Calculated properties

The (11-20) surface plane of HgSnNP [#156] (t_film = 7.9 Å) was studied in PBE, where its EA equals 4.5 eV.